Simulation summary

We ran LAK + Landauer transport on NiAl (CsCl structure) Σ3 (111)[11̄0] STGB containing Mg substituted for Al (1.76 solute atoms/nm²) (remark: the same calculation in r2SCAN missed its lab check on pure metals' clean boundaries; may not be converged) and found that its change in specific resistance relative to the clean grain boundary is 0.124 fΩ m², its Sharvin-corrected specific resistance is 0.842 fΩ m², its average reflection probability R is 47.6 % and its G/A (Landauer) is 0.5654 ×10¹⁵ S/m².

We ran r2SCAN + Landauer transport on P substituting for Cu at the Σ5 (310)[001] symmetric tilt grain boundary in θ-CuAl2 (2.2 solute atoms per nm²) (remark: this method missed its lab check on pure metals' clean boundaries; may include another fault beside the boundary; may not be converged) and found that its change in specific resistance relative to the clean grain boundary is 0.224 fΩ m², its Sharvin-corrected specific resistance is 0.727 fΩ m², its average reflection probability R is 40.2 % and its G/A (Landauer) is 0.5528 ×10¹⁵ S/m².

We ran LAK + Landauer transport on H at the Σ7 (321)[-111] symmetric tilt grain boundary in bcc W (interstitial, 2.66 solute atoms per nm²) (remark: the same calculation in r2SCAN missed its lab check on pure metals' clean boundaries; may not be converged) and found that its change in specific resistance relative to the clean grain boundary is -0.050 fΩ m², its Sharvin-corrected specific resistance is 1.32 fΩ m², its average reflection probability R is 48.9 % and its G/A (Landauer) is 0.3703 ×10¹⁵ S/m².

When W on the Ni site at the (101) twin boundary in MnP-type NiSi (0.99 solute atoms/nm²) is calculated with PBEsol + Landauer transport (remark: the same calculation in r2SCAN missed its lab check on pure metals' clean boundaries; a lower structure may exist; may not be converged), the change in specific resistance relative to the clean grain boundary is 0.31 fΩ m², the Sharvin-corrected specific resistance is 1.92 fΩ m², the average reflection probability R is 54.8 % and the G/A (Landauer) is 0.2857 ×10¹⁵ S/m².

When Mo in place of Ti at the (113) twin boundary in C54-phase TiSi₂ (1.4 solute atoms per square nanometre, a-axis shortest, c-axis longest) is calculated with PBEsol + Landauer transport (remark: the same calculation in r2SCAN missed its lab check on pure metals' clean boundaries; the solute hardly binds there; the solute's site lies off the boundary plane; may not be converged), the change in specific resistance relative to the clean grain boundary is 0.26 fΩ m², the Sharvin-corrected specific resistance is 1.92 fΩ m², the average reflection probability R is 53.5 % and the G/A (Landauer) is 0.2790 ×10¹⁵ S/m².

When Sn at the (112̄4)[11̄00] symmetric tilt boundary in hexagonal close-packed Ru (Ru-site substitution, solute areal density 1.55 nm⁻²) is calculated with r2SCAN + Landauer transport (remark: this method missed its lab check on pure metals' clean boundaries; may not be converged), the change in specific resistance relative to the clean grain boundary is -0.049 fΩ m², the Sharvin-corrected specific resistance is 0.694 fΩ m², the average reflection probability R is 55.1 % and the G/A (Landauer) is 0.7933 ×10¹⁵ S/m².

We ran r2SCAN + Landauer transport on W at the Σ17 (410)[001] symmetric tilt grain boundary in fcc Cu (substituting for Cu, 3.79 solute atoms per nm²) (remark: this method missed its lab check on pure metals' clean boundaries; may not be converged) and found that its change in specific resistance relative to the clean grain boundary is 0.644 fΩ m², its Sharvin-corrected specific resistance is 0.773 fΩ m², its average reflection probability R is 46.7 % and its G/A (Landauer) is 0.6050 ×10¹⁵ S/m².

When Ni-for-Ru substitution at the Σ7 [1̄11] (321) symmetrical tilt GB of RuAl (CsCl prototype) (3.0 solute atoms/nm²) is calculated with LAK + Landauer transport (remark: the same calculation in r2SCAN missed its lab check on pure metals' clean boundaries; may not be converged), the change in specific resistance relative to the clean grain boundary is -0.24 fΩ m², the Sharvin-corrected specific resistance is 0.936 fΩ m², the average reflection probability R is 56.1 % and the G/A (Landauer) is 0.5988 ×10¹⁵ S/m².